{"formula": "monoclinic Ti7BiGa4N4", "sg": "#8", "case": "small pair separation", "xc": "DFT-r2SCAN", "shortest distance between the two Bi atoms [Å]": 3.408}
{"formula": "hexagonal Ta7BiGa4C4", "sg": "#187", "case": "middle pair", "xc": "DFT-PBEsol", "shortest distance between the two Bi atoms [Å]": 3.247}
{"formula": "monoclinic Zr6V5BiC2", "sg": "#8", "case": "small pair separation", "xc": "DFT-r2SCAN", "shortest distance between the two Bi atoms [Å]": 3.175}
{"formula": "tetragonal Mg7BiTe8", "sg": "#115", "case": "well-separated dopants", "xc": "DFT-r2SCAN", "shortest distance between the two Bi atoms [Å]": 6.589}